Computed values

1. [Fe(OH)2(H2O)4]⁺ cation in water, octahedral, sextet: B3LYP-D4/C-PCM with 12 explicit outer waters ⟨r(Fe–OOH)⟩ 1.922 Å, d_avg(Fe–OH₂) 2.136 Å, mean count of donated hydrogen bonds to outer-sphere water 9, mean count of accepted hydrogen bonds from outer-sphere water 5.7